First-principles data

Within ωB97X-D3(BJ), gaseous CuCp(SMe2)⁺ (doublet, cation of: (cyclopentadienyl)(dimethyl sulfide)copper) is found to have a shortest Cu-C distance (center to ligand) of 2.205 Å, a longest Cu-C distance (center to ligand) of 2.273 Å, a Cu-S distance of 2.208 Å and a Cp-Cu-S angle of 167 degrees. gaseous Cu(hfac)(cod) (cod: 1,5-cyclooctadiene, hfac: hexafluoroacetylacetonate) was studied in PBE0-D3(BJ), where its shortest Cu-C distance (centre to ligand) equals 1.998 Å, its longest Cu-C distance (centre to ligand) equals 2.634 Å, its shortest Cu-O distance (centre to ligand) equals 1.963 Å, its longest Cu-O distance (centre to ligand) equals 1.966 Å, its intrinsic atomic orbital charge on the central Cu equals 0.90 e and its Bader charge on the central Cu equals 0.75 e. Within ωB97X-D3(BJ), gaseous CuCp2 (name: bis(cyclopentadienyl)copper) is found to have a shortest Cu-C distance (center to ligand) of 2.109 Å, a longest Cu-C distance (center to ligand) of 2.482 Å and a Cp-Cu-Cp angle of 180 degrees. Within ωB97X-D3(BJ), gaseous CuCp(PMe3)⁺ (doublet, cation of: (cyclopentadienyl)(trimethylphosphine)copper) is found to have a shortest Cu-C distance (center to ligand) of 2.189 Å, a longest Cu-C distance (center to ligand) of 2.271 Å, a Cu-P distance of 2.227 Å and a Cp-Cu-P angle of 152 degrees. gaseous [CuMe]2 was studied in PBE0-D3(BJ), where its shortest Cu-C distance (centre to ligand) equals 1.899 Å, its longest Cu-C distance (centre to ligand) equals 2.120 Å, its intrinsic atomic orbital charge on the central Cu equals 0.48 e, its Bader charge on the central Cu equals 0.34 e and its distance between the two central atoms equals 2.328 Å. Within ωB97X-D3(BJ), gaseous CuCp(NMe3)⁻ (doublet, in loosely held pieces, anion of: (cyclopentadienyl)(trimethylamine)copper) (remark: the ion is at best metastable) is found to have a shortest Cu-C distance of 2.421 Å and a Cu-N distance of 6.480 Å. Within r2SCAN+rVV10, Cu(111) under a methylated silica monolayer that faces it with 2 methyl groups and 2 hydroxyl groups per Si8O12 cell (model low-k dielectric) (remark: an idealized interface) is found to have a shortest Cu-C distance of 3.11 Å, a shortest Cu-H distance of 2.48 Å, a shortest Cu-O distance of 2.34 Å, a shortest Cu-Si distance of 3.83 Å, a work function including the monolayer's own dipole of 3.83 eV and a Bader charge of the monolayer per cell of -0.11 e.